DFT results

| formula | space group | functional | calculated band-gap energy [eV] |
|---|---|---|---|
| Li2Co(CO3)2·4H2O | C2/c | HSE06 | 5.1 |
| SrAl2Si2 | P63/mmc | HSE06 | 0.0 |
| Ti2V2Mn | I4/mmm | r2SCAN | 0.0 |
| copper dibromide | C2/m | r2SCAN+U+rVV10 | 0.8 |